Relaxed structures from a DFT study of Zr on C's site in SiC (P63mc)

They can include metastable forms and reference structures, such as a clean host or a free molecule. Learned potentials proposed many of the starting structures, and made any amorphous part.

A periodic cell (C47Si48Zr), relaxed in r2SCAN with forces of up to 0.58 eV/Å left:
96
Lattice="0 0 10.0772 9.2335 5.3309 0 0 10.6619 0" pbc="T T T"
Si 4.609 2.661 0.025
Si 3.078 5.324 0.031
Si 6.157 5.321 0.037
Si 1.556 8.002 0.048
Si 4.621 7.981 0.026
Si 7.708 8.009 0.048
Si 6.149 10.666 0.031
Si 9.222 10.674 0.026
Si 7.686 13.333 0.038
Zr 0.543 0.314 1.152
C 1.502 2.641 1.897
C 4.592 2.652 1.902
C 3.073 5.279 1.905
C 6.133 5.334 1.911
C 1.572 7.865 1.93
C 4.588 7.976 1.906
C 7.598 8.09 1.929
C 3.037 10.644 1.897
C 9.202 10.648 1.905
C 6.107 10.684 1.905
C 7.684 13.306 1.912
Si 3.042 1.757 2.54
Si 1.512 4.419 2.513
Si 4.611 4.422 2.525
Si 7.785 4.494 2.493
Si 3.091 7.032 2.539
Si 6.123 7.108 2.533
Si 4.582 9.763 2.513
Si 7.635 9.822 2.539
Si 6.134 12.444 2.525
Si 9.217 12.411 2.533
Si 9.086 7.267 2.711
Si 1.601 9.565 2.712
C 3.058 1.766 4.433
C 4.612 4.43 4.422
C 7.698 4.445 4.447
C 1.533 4.453 4.411
C 3.089 7.085 4.434
C 6.152 7.107 4.433
C 4.622 9.764 4.411
C 7.68 9.795 4.434
C 6.142 12.442 4.422
C 9.231 12.436 4.434
C 9.21 7.161 4.562
C 1.573 9.727 4.562
Si 4.61 2.662 5.045
Si 3.08 5.319 5.048
Si 6.149 5.322 5.026
Si 9.231 5.33 5.027
Si 4.616 7.991 5.05
Si 6.146 10.671 5.048
Si 9.228 10.664 5.05
Si 7.683 13.327 5.026
Si 1.541 2.702 5.052
Si 1.556 7.945 5.081
Si 7.658 8.038 5.08
Si 3.11 10.645 5.052
C 1.55 2.711 6.917
C 4.616 2.666 6.938
C 3.075 5.324 6.941
C 6.122 5.324 6.919
C 1.56 7.948 6.947
C 4.613 7.995 6.942
C 7.663 8.039 6.946
C 3.122 10.65 6.917
C 6.148 10.663 6.941
C 9.23 10.66 6.942
C 7.671 13.302 6.92
C 9.224 5.326 7.053
Si 1.669 0.964 7.466
Si 7.558 6.301 7.517
Si 0.002 8.725 7.517
Si 3.095 3.565 7.581
Si 6.151 3.551 7.575
Si 1.543 6.187 7.6
Si 4.597 6.22 7.58
Si 3.084 8.872 7.575
Si 6.13 8.905 7.6
Si 9.225 8.896 7.574
Si 7.684 11.532 7.58
Si 4.634 11.559 7.58
Si 9.219 5.322 9.011
C 1.633 0.943 9.287
C 7.661 6.255 9.419
C 0.014 8.837 9.419
C 3.082 3.557 9.467
C 6.158 3.555 9.469
C 1.542 6.214 9.486
C 4.619 6.21 9.47
C 3.089 8.864 9.46
C 6.153 8.89 9.486
C 9.221 8.906 9.459
C 4.621 11.552 9.466
C 7.688 11.557 9.47
Si 1.52 2.696 10.063
Si 3.096 10.632 10.063

A periodic cell (C91Si92Zr), relaxed in r2SCAN with forces of up to 0.17 eV/Å left:
184
Lattice="1.5389 7.9964 10.0772 10.7724 7.9964 0 -9.2335 10.6619 0" pbc="T T T"
Si -1.516 2.68 0.031
Si -3.081 5.337 0.009
Si -0.008 5.347 0.011
Si 3.079 5.338 0.012
Si 6.157 5.333 0.01
Si -4.607 7.988 0.003
Si -1.54 8 0.009
Si 1.539 7.998 0.01
Si 4.617 7.998 0.013
Si 7.702 7.993 0.018
Si -3.074 10.659 0.008
Si 0.001 10.662 0.011
Si 3.08 10.662 0.011
Si 6.163 10.661 0.01
Si -4.626 13.325 0.011
Si -1.543 13.328 0.012
Si 1.544 13.33 0.011
Si 4.626 13.32 0.013
Si 0.002 15.999 0.023
Si 3.106 16.008 0.034
Zr 2.101 18.983 1.143
C 1.51 2.651 1.877
C -0.016 5.341 1.901
C 3.07 5.324 1.898
C -4.628 7.996 1.892
C -1.545 8 1.899
C 1.533 7.995 1.899
C 4.609 7.987 1.898
C 7.688 8.009 1.889
C -6.186 10.652 1.879
C -3.094 10.657 1.893
C -0.008 10.655 1.9
C 3.07 10.653 1.899
C 6.144 10.654 1.894
C 9.146 10.763 1.915
C -4.639 13.315 1.895
C -1.552 13.318 1.894
C 1.533 13.306 1.893
C 4.636 13.287 1.894
C 7.669 13.365 1.893
C 3.123 15.866 1.917
C -3.073 15.989 1.89
C 0.012 15.973 1.895
Si 1.519 4.423 2.509
Si -1.584 4.496 2.534
Si -3.093 7.126 2.521
Si -0.004 7.114 2.525
Si 3.07 7.103 2.521
Si 6.172 7.108 2.51
Si -4.649 9.772 2.514
Si -1.553 9.774 2.521
Si 1.532 9.768 2.523
Si 4.612 9.767 2.516
Si 7.676 9.778 2.527
Si -6.19 12.423 2.54
Si -3.091 12.433 2.521
Si -0.009 12.435 2.516
Si 3.079 12.434 2.515
Si 6.161 12.423 2.524
Si 4.643 15.043 2.537
Si -4.617 15.098 2.515
Si -1.525 15.104 2.517
Si 1.541 15.077 2.527
Si 0.108 17.828 2.479
Si 10.635 9.94 2.703
Si 3.155 17.568 2.699
C 1.539 4.444 4.411
C -0.004 7.109 4.433
C 3.077 7.109 4.429
C -4.617 9.777 4.417
C -1.543 9.775 4.415
C 1.536 9.769 4.431
C 4.618 9.773 4.408
C 7.697 9.774 4.427
C -6.173 12.432 4.435
C -3.08 12.439 4.418
C 0 12.445 4.408
C 3.078 12.449 4.405
C 6.157 12.433 4.423
C 9.214 12.454 4.428
C -4.606 15.099 4.407
C -1.526 15.105 4.412
C 1.547 15.105 4.426
C 4.626 15.089 4.433
C 7.682 15.109 4.417
C -3.057 17.763 4.398
C 0.021 17.777 4.419
C 3.118 17.73 4.54
C 1.522 20.491 4.544
Si -0.011 5.319 5.026
Si -1.559 7.997 5.023
Si 1.534 7.992 5.03
Si 4.647 7.988 5.002
Si -3.082 10.665 5.04
Si -0.009 10.678 5.016
Si 3.083 10.682 5.006
Si 6.159 10.658 5.04
Si -4.62 13.322 5.04
Si -1.539 13.333 5.036
Si 1.538 13.334 5.037
Si 4.621 13.321 5.047
Si -6.143 15.979 5.013
Si -3.062 15.99 5.028
Si 0.01 16.007 5.036
Si 6.149 15.998 5.048
Si -1.515 18.652 5.031
Si 1.547 18.662 5.05
Si 9.206 10.687 5.096
Si 7.682 13.336 5.051
Si 3.09 15.96 5.096
Si 4.632 18.653 5.082
Si 3.08 21.341 5.082
C -3.075 10.665 6.933
C -0.008 10.699 6.897
C 3.084 10.706 6.879
C 6.155 10.664 6.93
C -4.608 13.322 6.932
C -1.537 13.336 6.927
C 1.54 13.334 6.927
C 4.618 13.333 6.936
C 7.688 13.332 6.941
C 10.753 13.302 6.911
C -6.124 15.966 6.897
C -3.067 15.991 6.918
C 0.006 15.994 6.932
C 6.148 15.998 6.937
C 9.201 15.988 6.908
C -4.573 18.644 6.875
C -1.527 18.656 6.929
C 1.545 18.659 6.949
C 1.534 7.992 7.021
C 3.078 15.977 6.97
C 4.628 18.664 6.961
C -0.021 21.329 6.97
C 3.09 21.329 6.962
Si 3.213 8.962 7.441
Si -0.132 8.97 7.497
Si 1.535 11.568 7.549
Si -7.683 16.723 7.497
Si -4.598 16.872 7.544
Si -1.55 11.572 7.569
Si 4.629 11.567 7.56
Si 7.683 11.556 7.584
Si -3.073 14.219 7.561
Si 0.001 14.224 7.564
Si 3.077 14.21 7.583
Si 6.151 14.224 7.572
Si 9.227 14.213 7.565
Si -1.53 16.881 7.56
Si 1.539 16.883 7.575
Si 4.613 16.883 7.579
Si 7.673 16.888 7.569
Si -3.052 19.549 7.555
Si 0.004 19.542 7.574
Si 3.081 19.545 7.579
Si 6.163 19.548 7.577
Si 1.531 22.192 7.58
Si 4.636 22.195 7.583
Si 1.527 7.989 8.996
C 3.178 8.944 9.264
C 1.531 11.576 9.44
C -4.598 16.867 9.434
C 10.743 16.919 9.395
C -3.067 19.547 9.45
C 3.098 24.833 9.397
C -1.531 11.554 9.463
C 4.619 11.563 9.452
C -3.076 14.213 9.453
C -0.004 14.224 9.46
C 3.077 14.216 9.473
C 6.157 14.221 9.462
C 9.244 14.219 9.455
C -1.537 16.881 9.457
C 1.539 16.882 9.468
C 4.617 16.882 9.468
C 7.699 16.879 9.459
C 0.002 19.546 9.466
C 3.081 19.547 9.469
C 6.162 19.544 9.465
C -1.548 22.215 9.471
C 1.538 22.216 9.465
C 4.629 22.217 9.472
Si 3.063 10.698 10.044
Si -4.593 18.631 10.044

A periodic cell (C47Si48Zr, charge +1, net moment 1 μB), relaxed in HSE06 with forces of up to 0.38 eV/Å left:
96
Lattice="0 0 10.0772 9.2335 5.3309 0 0 10.6619 0" pbc="T T T"
Si 4.616 2.666 0.024
Si 3.083 5.329 0.027
Si 6.16 5.32 0.037
Si 1.561 7.995 0.036
Si 4.622 7.982 0.024
Si 7.704 8.017 0.036
Si 6.155 10.669 0.027
Si 9.223 10.675 0.023
Si 7.687 13.337 0.037
Zr 0.544 10.972 1.167
C 1.482 2.614 1.888
C 4.588 2.649 1.902
C 3.063 5.279 1.903
C 6.133 5.327 1.912
C 1.557 7.895 1.923
C 4.585 7.977 1.904
C 7.614 8.064 1.923
C 3.005 10.639 1.888
C 9.201 10.644 1.904
C 6.102 10.676 1.904
C 7.68 13.31 1.913
Si 3.044 1.758 2.54
Si 1.505 4.413 2.511
Si 4.608 4.422 2.527
Si 7.782 4.493 2.492
Si 3.081 7.038 2.535
Si 6.121 7.101 2.534
Si 4.574 9.76 2.511
Si 7.635 9.812 2.535
Si 6.133 12.443 2.527
Si 9.21 12.413 2.534
Si 9.089 7.264 2.757
Si 1.601 9.571 2.759
C 3.058 1.766 4.432
C 1.533 4.449 4.406
C 4.611 4.431 4.421
C 7.7 4.446 4.441
C 3.084 7.088 4.429
C 6.151 7.107 4.432
C 4.62 9.765 4.406
C 7.68 9.789 4.429
C 6.142 12.44 4.421
C 9.23 12.436 4.433
C 9.211 7.157 4.59
C 1.57 9.731 4.592
Si 4.611 2.662 5.044
Si 3.079 5.319 5.044
Si 6.148 5.322 5.023
Si 9.226 5.327 5.043
Si 4.613 7.992 5.045
Si 6.146 10.669 5.044
Si 9.227 10.661 5.045
Si 7.683 13.325 5.023
Si 1.549 2.704 5.058
Si 1.553 7.937 5.087
Si 7.65 8.038 5.086
Si 3.117 10.652 5.059
C 1.555 2.715 6.922
C 4.619 2.667 6.937
C 3.076 5.325 6.938
C 6.121 5.323 6.918
C 4.613 7.996 6.939
C 3.129 10.651 6.923
C 6.149 10.664 6.938
C 9.231 10.659 6.938
C 7.671 13.302 6.918
C 1.562 7.945 6.953
C 7.662 8.042 6.953
C 9.224 5.326 7.051
Si 1.675 0.967 7.456
Si 7.553 6.302 7.511
Si 0.001 8.721 7.511
Si 3.1 3.568 7.58
Si 6.152 3.551 7.575
Si 1.544 6.182 7.597
Si 4.596 6.221 7.576
Si 3.086 8.873 7.573
Si 6.125 8.908 7.597
Si 9.227 8.897 7.572
Si 7.686 11.531 7.576
Si 4.641 11.562 7.579
Si 9.227 5.328 8.971
C 1.619 0.935 9.297
C 7.683 6.243 9.43
C 0.015 8.864 9.43
C 3.087 3.56 9.468
C 6.16 3.557 9.468
C 1.542 6.216 9.484
C 4.625 6.213 9.467
C 3.088 8.872 9.46
C 6.154 8.89 9.484
C 9.227 8.901 9.459
C 4.626 11.556 9.468
C 7.692 11.561 9.467
Si 1.533 2.701 10.052
Si 3.105 10.639 10.053

A periodic cell (C47Si48Zr), relaxed in HSE06 with forces of up to 0.27 eV/Å left:
96
Lattice="0 0 10.0772 9.2335 5.3309 0 0 10.6619 0" pbc="T T T"
Si 4.612 2.663 0.008
Si 3.07 5.318 0.012
Si 6.127 5.33 0
Si 4.609 7.981 0.007
Si 6.141 10.661 0.012
Si 9.217 10.663 0.007
Si 7.68 13.303 0
Zr 0.812 0.47 1.588
C 1.54 2.713 1.908
C 4.617 2.666 1.889
C 3.103 5.293 1.891
C 6.172 5.338 1.879
C 1.582 7.859 1.863
C 4.619 7.987 1.89
C 7.597 8.103 1.862
C 3.121 10.639 1.908
C 6.134 10.702 1.892
C 9.229 10.668 1.89
C 7.708 13.336 1.879
Si 4.644 4.436 2.512
Si 1.544 4.462 2.529
Si 3.12 7.037 2.51
Si 6.149 7.101 2.512
Si 4.636 9.769 2.53
Si 7.655 9.845 2.51
Si 9.225 12.436 2.513
Si 6.162 12.466 2.512
Si 7.833 15.183 2.452
Si 3.1 1.789 2.564
Si 9.106 7.586 2.771
Si 1.886 9.426 2.772
C 3.074 1.774 4.445
C 4.621 4.436 4.404
C 7.701 4.445 4.398
C 1.549 4.457 4.425
C 0.008 7.114 4.412
C 3.095 7.093 4.408
C 6.166 7.111 4.411
C 4.635 9.774 4.425
C 7.69 9.794 4.408
C 6.153 12.445 4.404
C 9.23 7.17 4.552
C 1.592 9.738 4.555
Si 4.627 2.67 5.043
Si 0.002 5.339 5.037
Si 3.094 5.324 5.043
Si 6.165 5.319 5.008
Si 4.625 7.993 5.037
Si 6.159 10.678 5.043
Si 7.689 13.34 5.008
Si 9.227 15.988 5.015
Si 1.556 2.699 5.092
Si 1.561 7.946 5.084
Si 7.663 8.039 5.083
Si 3.117 10.659 5.092
C 4.614 2.663 6.931
C 3.076 5.317 6.932
C 6.129 5.32 6.891
C 9.216 5.32 6.917
C 1.553 7.955 6.937
C 4.61 7.99 6.926
C 7.666 8.028 6.936
C 6.144 10.666 6.931
C 9.226 10.658 6.926
C 7.673 13.309 6.891
C 1.542 2.671 6.959
C 3.086 10.661 6.96
Si 6.155 3.552 7.547
Si 7.638 6.24 7.48
Si 1.534 11.546 7.545
Si 9.224 14.155 7.48
Si 3.085 3.549 7.575
Si 1.537 6.19 7.572
Si 4.608 6.212 7.556
Si 3.076 8.873 7.561
Si 6.13 8.896 7.572
Si 9.223 8.888 7.561
Si 7.685 11.545 7.556
Si 4.617 11.557 7.575
C 7.583 6.262 9.341
C 9.215 14.098 9.341
C 1.523 0.879 9.411
C 6.152 3.551 9.447
C 4.593 6.21 9.449
C 7.675 11.534 9.449
C 3.077 3.544 9.464
C 1.533 6.192 9.458
C 3.07 8.868 9.453
C 6.129 8.893 9.457
C 9.215 8.886 9.452
C 4.608 11.554 9.464
Si 9.067 5.235 9.648
Si 1.52 2.684 10.056
Si 1.535 7.973 10.06
Si 7.671 8.005 10.06
Si 3.084 10.636 10.057

A periodic cell (C47Si48Zr, charge -1, net moment 1 μB), relaxed in HSE06 with forces of up to 0.23 eV/Å left:
96
Lattice="0 0 10.0772 9.2335 5.3309 0 0 10.6619 0" pbc="T T T"
Si 4.607 2.672 0.008
Si 3.067 5.336 0.006
Si 6.144 10.688 0.007
Si 9.219 10.671 0.005
Si 7.693 13.369 0.014
C 4.688 7.971 1.837
Zr 0.401 9.79 1.815
C 3.062 10.689 1.829
C 1.54 2.685 1.873
C 3.05 5.297 1.884
C 6.001 5.351 1.874
C 1.599 7.832 1.866
C 7.702 7.975 1.871
C 9.212 10.642 1.886
C 6.169 10.666 1.886
C 4.62 13.306 1.894
C 7.719 13.358 1.913
Si 0.01 1.655 2.462
Si 3.048 1.764 2.498
Si 1.516 4.433 2.507
Si 4.544 4.416 2.514
Si 0.01 7.061 2.547
Si 3.165 7.059 2.535
Si 6.168 7.104 2.494
Si 4.633 9.738 2.519
Si 7.688 9.745 2.506
Si 6.17 12.44 2.527
Si 7.418 4.487 2.637
Si 2.435 9.255 2.907
C 3.058 1.777 4.402
C 4.581 4.433 4.409
C 1.517 4.45 4.402
C 3.08 7.075 4.443
C 6.148 7.103 4.4
C 9.216 7.124 4.41
C 1.518 9.747 4.441
C 4.643 9.794 4.43
C 7.685 9.778 4.401
C 6.147 12.44 4.423
C 9.212 12.438 4.438
C 7.602 4.432 4.503
Si 1.51 2.675 5.008
Si 4.601 2.663 5.032
Si 9.188 5.345 4.988
Si 4.618 8.002 5.032
Si 7.691 8.004 5.01
Si 9.217 10.655 5.039
Si 3.055 5.309 5.052
Si 6.092 5.337 5.063
Si 1.522 7.96 5.089
Si 3.09 10.681 5.058
Si 6.168 10.674 5.052
Si 7.667 13.33 5.072
C 1.531 2.697 6.889
C 4.609 2.674 6.924
C 3.06 5.331 6.934
C 6.107 5.343 6.927
C 9.216 5.349 6.899
C 4.613 8.01 6.921
C 7.679 8.028 6.891
C 3.081 10.671 6.919
C 6.16 10.686 6.938
C 9.218 10.672 6.928
C 1.53 7.996 6.957
C 7.694 13.342 6.96
Si 1.541 0.926 7.488
Si 7.646 6.257 7.487
Si 9.223 8.893 7.544
Si 3.069 3.56 7.558
Si 6.144 3.569 7.565
Si 1.526 6.212 7.566
Si 4.588 6.235 7.563
Si 0 8.915 7.58
Si 3.078 8.894 7.553
Si 6.152 8.907 7.551
Si 4.617 11.565 7.563
Si 7.693 11.568 7.582
C 1.566 0.965 9.336
C 7.587 6.304 9.341
C 3.082 3.573 9.447
C 1.526 6.208 9.444
C 4.587 6.235 9.443
C 3.086 8.895 9.438
C 6.15 8.928 9.437
C 9.224 8.899 9.441
C 4.607 11.567 9.447
C 6.148 3.576 9.461
C 0.015 8.931 9.484
C 7.694 11.582 9.47
Si 9.169 5.544 9.857
Si 3.04 10.679 10.048
Si 1.543 2.69 10.07
Si 6.126 5.355 10.07
Si 1.574 7.975 10.057
Si 4.633 8.008 10.061
Si 7.669 8.029 10.067

A periodic cell (C47Si48Zr, charge -2), relaxed in HSE06 with forces of up to 0.30 eV/Å left:
96
Lattice="0 0 10.0772 9.2335 5.3309 0 0 10.6619 0" pbc="T T T"
Si 4.61 2.67 0.008
Si 3.071 5.342 0.009
Si 6.147 5.355 0.004
Si 6.143 10.69 0.008
Si 9.222 10.679 0.008
Si 7.7 13.381 0.024
C 4.69 7.969 1.837
Zr 0.417 9.774 1.825
C 3.073 10.701 1.82
C 1.539 2.689 1.87
C 3.056 5.297 1.886
C 6.013 5.347 1.886
C 1.597 7.812 1.859
C 7.702 7.974 1.871
C 9.21 10.646 1.89
C 6.165 10.66 1.888
C 4.621 13.308 1.895
C 7.703 13.345 1.913
Si 0.01 1.638 2.452
Si 3.046 1.766 2.49
Si 1.515 4.436 2.502
Si 4.552 4.417 2.515
Si 0.002 7.079 2.549
Si 3.162 7.064 2.533
Si 6.17 7.098 2.494
Si 4.621 9.733 2.52
Si 7.688 9.744 2.503
Si 6.17 12.438 2.526
Si 7.458 4.488 2.638
Si 2.421 9.268 2.897
C 3.053 1.777 4.399
C 4.573 4.432 4.412
C 1.512 4.452 4.398
C 3.074 7.076 4.442
C 6.144 7.101 4.402
C 9.21 7.121 4.407
C 1.509 9.741 4.449
C 4.64 9.792 4.433
C 7.681 9.774 4.401
C 6.136 12.435 4.424
C 9.201 12.432 4.442
C 7.579 4.426 4.514
Si 1.503 2.675 5
Si 4.596 2.661 5.032
Si 9.177 5.333 4.974
Si 4.614 8.001 5.03
Si 7.69 8 5.01
Si 9.211 10.655 5.039
Si 3.05 5.311 5.051
Si 6.086 5.333 5.07
Si 1.511 7.962 5.086
Si 3.083 10.678 5.054
Si 6.164 10.671 5.052
Si 7.657 13.329 5.072
C 1.531 2.703 6.878
C 4.609 2.675 6.924
C 3.06 5.333 6.934
C 6.107 5.348 6.935
C 9.215 5.35 6.889
C 4.615 8.009 6.919
C 7.679 8.026 6.892
C 3.082 10.672 6.913
C 6.161 10.685 6.938
C 9.218 10.671 6.929
C 1.531 7.994 6.954
C 7.692 13.341 6.957
Si 1.538 0.931 7.478
Si 7.655 6.254 7.498
Si 9.224 8.894 7.545
Si 3.068 3.561 7.557
Si 6.146 3.572 7.569
Si 1.526 6.214 7.571
Si 4.591 6.237 7.569
Si 0.001 8.918 7.58
Si 3.078 8.894 7.551
Si 6.153 8.906 7.552
Si 4.616 11.565 7.565
Si 7.694 11.57 7.586
C 1.574 0.984 9.309
C 7.612 6.299 9.349
C 3.087 3.578 9.447
C 1.533 6.215 9.445
C 4.597 6.236 9.448
C 3.093 8.896 9.428
C 6.155 8.926 9.437
C 9.227 8.905 9.441
C 4.606 11.565 9.444
C 6.151 3.58 9.463
C 0.011 8.924 9.464
C 7.695 11.584 9.472
Si 9.208 5.531 9.893
Si 1.547 2.692 10.065
Si 1.569 8 10.063
Si 4.634 8.011 10.061
Si 7.677 8.023 10.067
Si 3.015 10.678 10.053

A periodic cell (C47Si48Zr, charge +6), relaxed in HSE06 with forces of up to 0.14 eV/Å left:
96
Lattice="0 0 10.0772 9.2335 5.3309 0 0 10.6619 0" pbc="T T T"
Si 1.55 2.696 0.016
Si 0.018 5.335 0.023
Si 3.055 5.351 0.001
Si 1.565 8.018 0.014
Si 4.629 8.01 0.023
Si 7.727 8.009 0.013
Si 6.162 10.632 0
Si 3.11 10.656 0.015
Zr 8.454 4.897 1.243
C 1.588 2.689 1.907
C 6.205 5.289 1.905
C 0.006 5.356 1.908
C 3.045 5.392 1.885
C 7.753 7.885 1.904
C 4.642 7.989 1.908
C 1.475 8.101 1.906
C 6.191 10.6 1.884
C 3.121 10.693 1.907
C 4.633 13.336 1.893
C 7.684 13.39 1.904
Si 1.54 4.478 2.545
Si 4.503 4.451 2.503
Si 4.648 9.757 2.544
Si 6.107 12.334 2.503
Si 3.106 1.794 2.555
Si 0.123 1.855 2.647
Si -0.001 7.121 2.576
Si 6.167 7.101 2.576
Si 3.087 7.16 2.551
Si 1.669 9.837 2.646
Si 7.746 9.752 2.551
Si 6.875 14.629 3.061
C 3.105 1.792 4.434
C 4.678 4.445 4.396
C 1.571 4.462 4.422
C 3.098 7.134 4.427
C 4.65 9.791 4.421
C 7.728 9.777 4.427
C 6.189 12.489 4.396
C 0.037 1.793 4.495
C 0.021 7.119 4.451
C 6.176 7.12 4.45
C 1.571 9.797 4.494
C 7.696 4.443 4.572
Si 3.091 5.362 5.047
Si 6.191 10.656 5.047
Si 0.041 0.023 5.066
Si 1.593 2.706 5.063
Si 4.628 2.671 5.062
Si 0.032 5.329 5.065
Si 6.129 5.398 5.136
Si 1.567 7.994 5.067
Si 4.632 8.024 5.065
Si 7.708 8.021 5.067
Si 3.14 10.687 5.062
Si 7.74 13.27 5.137
C 1.575 2.722 6.93
C 4.632 2.674 6.937
C 0.021 5.332 6.947
C 3.099 5.348 6.931
C 4.629 8.014 6.946
C 3.145 10.664 6.93
C 6.181 10.67 6.931
C 6.127 5.336 6.981
C 1.567 7.994 6.951
C 7.707 8.021 6.951
C 7.686 13.299 6.981
C 0.023 0.013 7.068
Si 1.73 0.998 7.488
Si 7.593 6.288 7.515
Si 0.009 8.76 7.516
Si 0.024 3.57 7.581
Si 3.113 3.59 7.575
Si 1.555 6.212 7.575
Si 4.591 6.256 7.578
Si 3.104 8.897 7.581
Si 6.158 8.901 7.574
Si 7.713 11.508 7.579
Si 4.666 11.561 7.575
Si 6.144 14.208 7.566
Si 0.105 10.72 8.982
C 1.609 0.929 9.425
C 6.136 3.542 9.455
C 0.016 3.555 9.475
C 3.085 3.574 9.47
C 1.531 6.25 9.471
C 4.597 6.243 9.471
C 7.709 6.179 9.483
C 3.086 8.898 9.475
C 6.179 8.862 9.471
C 4.638 11.545 9.47
C 7.706 11.523 9.472
C 9.206 14.249 9.486
Si 6.059 5.297 10.019
Si 7.62 13.263 10.023
Si 4.593 2.651 10.076

A periodic cell (C47Si48Zr, charge +5, net moment 1 μB), relaxed in HSE06 with forces of up to 0.15 eV/Å left:
96
Lattice="0 0 10.0772 9.2335 5.3309 0 0 10.6619 0" pbc="T T T"
Si 1.541 2.692 0.017
Si 4.596 2.654 0.01
Si 0.014 5.335 0.02
Si 3.061 5.343 0.011
Si 4.627 8.007 0.02
Si 6.157 10.641 0.011
Si 3.102 10.651 0.017
Zr 8.607 4.97 1.096
C 1.586 2.688 1.907
C 4.636 2.676 1.896
C 6.217 5.323 1.886
C 0.018 5.351 1.904
C 3.074 5.379 1.892
C 7.756 7.898 1.893
C 4.642 8.003 1.903
C 1.484 8.1 1.894
C 6.194 10.633 1.892
C 3.12 10.693 1.907
C 7.718 13.384 1.886
Si 3.114 1.799 2.548
Si 4.565 4.444 2.527
Si 1.557 4.477 2.542
Si 3.094 7.153 2.542
Si 4.656 9.772 2.542
Si 7.742 9.763 2.541
Si 6.13 12.393 2.527
Si 0.011 7.116 2.562
Si 6.169 7.114 2.561
Si 0.119 1.855 2.652
Si 1.668 9.835 2.654
Si 7.215 4.165 2.929
C 3.095 1.787 4.431
C 4.625 4.45 4.415
C 1.551 4.456 4.422
C 0.005 7.117 4.441
C 3.085 7.123 4.419
C 6.166 7.107 4.44
C 4.634 9.777 4.422
C 7.712 9.772 4.418
C 6.166 12.442 4.414
C 0.024 1.788 4.495
C 1.56 9.789 4.496
C 7.667 4.426 4.623
Si 3.078 5.347 5.047
Si 6.17 10.653 5.047
Si 0.025 0.015 5.066
Si 1.583 2.7 5.057
Si 4.626 2.671 5.054
Si 0.014 5.326 5.055
Si 6.094 5.368 5.116
Si 1.557 7.983 5.054
Si 4.62 8.01 5.055
Si 7.693 8.018 5.054
Si 3.13 10.682 5.058
Si 7.696 13.255 5.116
C 1.567 2.717 6.929
C 4.624 2.669 6.937
C 0.01 5.329 6.941
C 3.083 5.343 6.935
C 1.566 7.981 6.933
C 4.62 8.005 6.94
C 7.695 8.027 6.933
C 3.138 10.66 6.929
C 6.169 10.659 6.934
C 0.014 0.008 7.032
C 6.109 5.332 6.966
C 7.672 13.285 6.967
Si 1.727 0.996 7.482
Si 7.565 6.297 7.487
Si 0.003 8.732 7.487
Si 6.139 3.544 7.564
Si 0.014 3.568 7.573
Si 3.109 3.586 7.577
Si 1.548 6.203 7.574
Si 4.58 6.247 7.579
Si 3.097 8.889 7.573
Si 6.146 8.9 7.574
Si 7.7 11.504 7.579
Si 4.661 11.56 7.577
Si 0.078 0.045 8.896
C 1.572 0.907 9.44
C 7.693 6.2 9.415
C 9.216 14.224 9.416
C 6.139 3.544 9.452
C 0.011 3.555 9.466
C 3.08 3.564 9.471
C 1.534 6.241 9.47
C 4.598 6.237 9.471
C 3.085 8.894 9.466
C 6.172 8.869 9.469
C 4.627 11.546 9.47
C 7.701 11.525 9.471
Si 6.077 5.305 10.023
Si 7.632 13.272 10.024
Si 1.565 8.011 10.075
Si 7.72 8.012 10.074

A periodic cell (C47Si48Zr, charge +2, net moment 2 μB), relaxed in HSE06 with forces of up to 0.38 eV/Å left:
96
Lattice="0 0 10.0772 9.2335 5.3309 0 0 10.6619 0" pbc="T T T"
Si 4.615 2.665 0.021
Si 3.087 5.328 0.023
Si 6.164 5.318 0.033
Si 1.565 7.987 0.028
Si 4.625 7.982 0.021
Si 7.699 8.025 0.028
Si 6.157 10.671 0.024
Si 9.224 10.677 0.021
Si 7.687 13.34 0.034
Zr 0.599 0.346 1.161
C 1.47 2.6 1.887
C 4.588 2.65 1.901
C 3.073 5.275 1.9
C 6.167 5.33 1.915
C 1.559 7.876 1.917
C 4.583 7.977 1.902
C 7.6 8.076 1.917
C 2.984 10.634 1.888
C 9.2 10.642 1.902
C 6.103 10.687 1.9
C 7.697 13.335 1.915
Si 3.047 1.76 2.547
Si 1.507 4.417 2.513
Si 4.62 4.418 2.531
Si 3.088 7.029 2.537
Si 6.117 7.109 2.538
Si 4.579 9.759 2.513
Si 7.63 9.822 2.537
Si 9.214 12.404 2.539
Si 6.135 12.453 2.53
Si 7.765 15.143 2.566
Si 9.052 7.288 2.749
Si 1.602 9.525 2.75
C 3.058 1.766 4.432
C 1.531 4.446 4.404
C 4.612 4.431 4.422
C 3.082 7.087 4.428
C 6.148 7.107 4.434
C 4.615 9.765 4.404
C 7.678 9.788 4.428
C 6.143 12.441 4.422
C 9.228 12.433 4.434
C 7.696 4.443 4.469
C 9.206 7.147 4.574
C 1.558 9.73 4.574
Si 4.612 2.663 5.046
Si 3.078 5.317 5.044
Si 6.138 5.327 5.037
Si 4.609 7.992 5.047
Si 6.143 10.669 5.044
Si 9.225 10.658 5.047
Si 7.682 13.314 5.037
Si 1.547 2.702 5.054
Si 9.224 5.327 5.062
Si 1.549 7.932 5.087
Si 7.644 8.038 5.086
Si 3.113 10.652 5.053
C 1.552 2.715 6.918
C 4.619 2.667 6.938
C 3.077 5.325 6.937
C 6.122 5.324 6.926
C 4.613 7.996 6.938
C 3.127 10.649 6.918
C 6.15 10.664 6.937
C 9.231 10.66 6.938
C 7.671 13.301 6.926
C 1.564 7.946 6.95
C 7.663 8.043 6.951
C 9.228 5.328 7.053
Si 1.682 0.971 7.452
Si 7.551 6.308 7.51
Si 0.005 8.716 7.51
Si 3.1 3.57 7.574
Si 6.15 3.551 7.577
Si 1.545 6.18 7.592
Si 4.595 6.223 7.577
Si 3.087 8.872 7.569
Si 6.124 8.91 7.592
Si 9.227 8.9 7.569
Si 7.687 11.53 7.577
Si 4.641 11.562 7.574
Si 9.217 5.321 8.958
C 1.614 0.933 9.299
C 7.694 6.244 9.439
C 0.021 8.872 9.438
C 3.087 3.559 9.465
C 6.16 3.557 9.47
C 1.544 6.214 9.48
C 4.631 6.212 9.47
C 3.089 8.867 9.457
C 6.153 8.893 9.48
C 9.224 8.904 9.457
C 4.625 11.556 9.465
C 7.695 11.566 9.47
Si 1.529 2.715 10.041
Si 3.115 10.629 10.041
